* α-Al2O3, Br on the O site (BrO), M_tot = 0 μ_B at q = +5, M_tot = 1 μ_B at q = +4: HISS (remark: it has rearranged away from the named sites; one charge is never the lowest (negative U); an unsure charge correction; such values missed their lab check) structural relaxation energy of the q = +5 state from the atomic positions of the q = +4 state 2.58 eV, S (q = +5, from the q = +4 geometry) 40, ħω_eff, charge state q = +5, along the +5/+4 configuration coordinate 59 meV, structural relaxation energy of the q = +4 state from the atomic positions of the q = +5 state 2.36 eV, S (q = +4, from the q = +5 geometry) 56, ħω_eff, charge state q = +4, along the +5/+4 configuration coordinate 38 meV
* beta-Ga2O3, Tc on Ga's site, on the Ga site with 4 O neighbours at a mean 1.84 Å, net spin 1 μB at charge +3 and 2 μB at charge +2, in a metastable form at charge +2: HISS (remark: such values missed their lab check) structural relaxation energy of the q = +3 state from the atomic positions of the q = +2 state 1.19 eV, S (q = +3, from the q = +2 geometry) 26, ħω_eff, charge state q = +3, along the +3/+2 configuration coordinate 40 meV, structural relaxation energy of the q = +2 state from the atomic positions of the q = +3 state 1.25 eV, S (q = +2, from the q = +3 geometry) 27, ħω_eff, charge state q = +2, along the +3/+2 configuration coordinate 41 meV
* diamond cubic Si, pair made of a substitutional Pt atom and a substitutional Zn atom (PtSi–ZnSi), M_tot = 0 μ_B at q = 0, M_tot = 1 μ_B at q = -1: DD-r²SCAN (remark: such values missed their lab check) structural relaxation energy of the q = 0 state from the atomic positions of the q = -1 state 0.13 eV, S (q = 0, from the q = -1 geometry) 12, ħω_eff, charge state q = 0, along the 0/-1 configuration coordinate 11 meV, structural relaxation energy of the q = -1 state from the atomic positions of the q = 0 state 0.13 eV, S (q = -1, from the q = 0 geometry) 12, ħω_eff, charge state q = -1, along the 0/-1 configuration coordinate 10 meV
* β-N4Si3, N vacancy (VN), N site, CN = 3 (Si), d_avg = 1.73 Å, M = 0 μB (q = +1), 1 μB (q = 0): HSE06 (remark: such values missed their lab check) structural relaxation energy of the q = +1 state from the atomic positions of the q = 0 state 1.03 eV, S (q = +1, from the q = 0 geometry) 25, ħω_eff, charge state q = +1, along the +1/0 configuration coordinate 35 meV, structural relaxation energy of the q = 0 state from the atomic positions of the q = +1 state 1.14 eV, S (q = 0, from the q = +1 geometry) 24, ħω_eff, charge state q = 0, along the +1/0 configuration coordinate 41 meV
* rhombohedral Bi2Te3, C on the Bi site (CBi): r²SCAN+rVV10 with HSE06 band edges (remark: unreliable, as a larger cell changes the relaxation energy greatly; this method missed its lab check on levels) relaxation energy for hole capture in charge state -1 0.22 eV, average phonon energy for hole capture in charge state -1 25 meV
* monoclinic HfO2 (P21/c), pair made of Zr on the Hf site and an O vacancy (ZrHf–VO), O site type: 4 × Hf at mean 2.20 Å, spin polarization 1 μB at q = +1 and 0 μB at q = 0, metastable minimum used for q = +1: DD-r²SCAN (remark: such values missed their lab check) structural relaxation energy of the q = +1 state from the atomic positions of the q = 0 state 0.99 eV, S (q = +1, from the q = 0 geometry) 29, ħω_eff, charge state q = +1, along the +1/0 configuration coordinate 28 meV, structural relaxation energy of the q = 0 state from the atomic positions of the q = +1 state 0.99 eV, S (q = 0, from the q = +1 geometry) 28, ħω_eff, charge state q = 0, along the +1/0 configuration coordinate 28 meV
* wurtzite GaN (P63mc), pair made of As on the N site and a Ga vacancy (AsN–VGa), M_tot = 0 μ_B at q = -1, M_tot = 1 μ_B at q = -2: DD-r²SCAN (remark: the same atoms are lower as another defect; a lower electronic state was found; one charge is never the lowest (negative U); such values missed their lab check) structural relaxation energy of the q = -1 state from the atomic positions of the q = -2 state 0.56 eV, S (q = -1, from the q = -2 geometry) 17, ħω_eff, charge state q = -1, along the -1/-2 configuration coordinate 27 meV, structural relaxation energy of the q = -2 state from the atomic positions of the q = -1 state 0.65 eV, S (q = -2, from the q = -1 geometry) 20, ħω_eff, charge state q = -2, along the -1/-2 configuration coordinate 27 meV
* wurtzite AlN, pair made of Be on the Al site and an Al vacancy (BeAl–VAl), spin magnetic moments of 1 and 0 μB in charge states +1 and 0, respectively, metastable in charge state 0: r²SCAN (remark: the same atoms are lower as another defect; such values missed their lab check) structural relaxation energy of the q = +1 state from the atomic positions of the q = 0 state 0.54 eV, S (q = +1, from the q = 0 geometry) 8.0, ħω_eff, charge state q = +1, along the +1/0 configuration coordinate 54 meV, structural relaxation energy of the q = 0 state from the atomic positions of the q = +1 state 0.61 eV, S (q = 0, from the q = +1 geometry) 8.5, ħω_eff, charge state q = 0, along the +1/0 configuration coordinate 61 meV
* hexagonal La2O3 (P-3m1), Mn on the La site (MnLa), M_tot = 1 μ_B at q = +3, M_tot = 2 μ_B at q = +2: DD-r²SCAN (remark: the spin is unsure; may be a broken-symmetry spin state; such values missed their lab check) structural relaxation energy of the q = +3 state from the atomic positions of the q = +2 state 1.08 eV, S (q = +3, from the q = +2 geometry) 39, ħω_eff, charge state q = +3, along the +3/+2 configuration coordinate 23 meV, structural relaxation energy of the q = +2 state from the atomic positions of the q = +3 state 1.19 eV, S (q = +2, from the q = +3 geometry) 40, ħω_eff, charge state q = +2, along the +3/+2 configuration coordinate 25 meV
* α-quartz SiO2 (P3221), C on O's site, net spin 1 μB at charge +1 and 2 μB at charge 0, in a metastable form at charge 0: r²SCAN (remark: one charge is never the lowest (negative U); from an extrapolated curve; such values missed their lab check) structural relaxation energy of the q = 0 state from the atomic positions of the q = +1 state 2.64 eV
* Ge-I, substitutional Ta atom (TaGe), M_tot = 1 μ_B at q = 0, M_tot = 2 μ_B at q = -1: HSE06 (remark: such values missed their lab check) structural relaxation energy of the q = 0 state from the atomic positions of the q = -1 state 0.03 eV, S (q = 0, from the q = -1 geometry) 2.0, ħω_eff, charge state q = 0, along the 0/-1 configuration coordinate 16 meV, structural relaxation energy of the q = -1 state from the atomic positions of the q = 0 state 0.03 eV, S (q = -1, from the q = 0 geometry) 2.0, ħω_eff, charge state q = -1, along the 0/-1 configuration coordinate 16 meV
* zincblende Si0.5Ge0.5 (F-43m), Ge vacancy (VGe), ordered alloy, total magnetic moment 1 μB for q = -1 and 2 μB for q = -2: HISS (remark: the same atoms are lower as another defect; the spin is unsure; a lower electronic state was found; such values missed their lab check) structural relaxation energy of the q = -1 state from the atomic positions of the q = -2 state 0.22 eV, S (q = -1, from the q = -2 geometry) 16, ħω_eff, charge state q = -1, along the -1/-2 configuration coordinate 14 meV, structural relaxation energy of the q = -2 state from the atomic positions of the q = -1 state 0.22 eV, S (q = -2, from the q = -1 geometry) 19, ħω_eff, charge state q = -2, along the -1/-2 configuration coordinate 12 meV